First-principles data

## AgCuAlGaSe2Te2 (C2), 1 + 1 superlattice
PET-OMat-S+D3(BJ) (machine-learned potential) results
incompressibility: 56 GPa

## Fe6SiGe (No. 115), 2/2 superlattice
DFT-r2SCAN results
incompressibility: 172 GPa